* ZnSeO₄ (space group I4₁/a): rVV10 bulk modulus B 52 GPa